We ran r2SCAN on the Co3LaPt2(10-11) surface (P6/mmm, no. 191) and found that its surface energy is 1.65 J/m2.

When the Pt2TiZn(213) surface (I4/mmm, no. 139) is calculated with r2SCAN, the surface energy is 1.97 J/m2.

We ran the study of doping limits (r2SCAN+rVV10, against HSE06's band edges) on IrNaSSe (P3m1, no. 156) and found that its p-type doping limit above the valence-band top is -1.38 eV and its n-type doping limit below the conduction-band bottom is 0.77 eV.

When Ru6SiTa6Te23 (Cm, no. 8) is calculated with r2SCAN, the energy of formation is -0.40 eV/atom.

We ran r2SCAN on AlBMn2 (P-6m2, no. 187) and found that its energy of formation is -0.10 eV/atom.

We ran r2SCAN on Ca2O5SiSr (P-4c2, no. 116) and found that its bulk modulus is 60 GPa.

We ran r2SCAN on double perovskite La2MgO6Zr and found that its shear modulus is 77 GPa and its Young's modulus is 197 GPa.

When the H interstitial (H_i) in CoNi2PtSi8 (P4/mmm, no. 123) is calculated with r2SCAN, the change of the cell's net moment with one H atom added is 0.00 μB.

When As16Cd7Mo (I222, no. 23) is calculated with r2SCAN+rVV10, the lead of parallel spins over the best other order is -2.5 meV per magnetic atom.

When the AsPt2Te3(001) surface (C2/m, no. 12) (slab: large) is calculated with r2SCAN, the adsorption energy of C by r2SCAN is 4.60 eV, the adsorption energy of CH3 by r2SCAN is 0.20 eV and the adsorption energy of C less that of CH3 by r2SCAN is 4.40 eV.

When CI2Sc2 (P321, no. 150) (ISPIN = 1) is calculated with r2SCAN+rVV10, the volume is 23.6 Å³/atom.

When the (0001) surface of YBiW2N6 (R3) is calculated with r2SCAN (remark: may be polar), the surface energy is 1.39 J/m2.

When CsH4Y (P4/mbm, no. 127) is calculated with HSE06, the calculated band gap is 2.58 eV.

When W8MnAl (Cmmm) is calculated with r2SCAN, the shear modulus is 129 GPa and the Young's modulus is 333 GPa.

We ran r2SCAN+D3 on I2Sb2V (P-3m1, no. 164) and found that its largest atomic moment is 2.66 μB, its magnetisation is 0.00 T and its lead of parallel spins over the best other order is -5 meV per magnetic atom.

We ran r2SCAN on a dilute O impurity in CScZr (R-3m, no. 166) and found that its heat of solution of O on C's site is -6.97 eV, its heat of solution of O on C's site at saturation is -0.12 eV and its change of volume by one atom of O on C's site is -5.6 Å³.